A 2D sheet of GeSSe was studied in DFT-PBEsol, where its cell parameter a equals 3.479 Å, its average nearest-neighbor distance ⟨dNN⟩ equals 2.463 Å, its thickness between the outermost atoms equals 2.899 Å, its shortest Ge nearest-neighbour distance equals 2.434 Å and its maximum first-shell bond length around germanium equals 2.522 Å.
ordered HfS0.5Se1.5 [P3m1, #156] was studied in PBE+D3(BJ), where its cell parameter a equals 3.689 Å, its lattice parameter c equals 11.98 Å, its calculated density equals 7.364 g cm⁻³ and its average nearest-neighbor distance ⟨dNN⟩ equals 2.626 Å.
Within DFT-PBEsol, CrMoO6 [P4mm, #99] is found to have a cell parameter a of 5.063 Å, a lattice parameter c of 4.191 Å, a calculated density of 3.771 g cm⁻³ and an average nearest-neighbor distance ⟨dNN⟩ of 1.710 Å.
Ti3V2N5 [Immm] (-1% uniaxial strain along [100]) was studied in DFT-r2SCAN, where its cell parameter a equals 2.928 Å, its unit-cell edge length b equals 4.195 Å, its lattice parameter c equals 14.88 Å, its calculated density equals 5.735 g cm⁻³, its average nearest-neighbor distance ⟨dNN⟩ equals 2.077 Å and its shortest V nearest-neighbour distance equals 2.076 Å.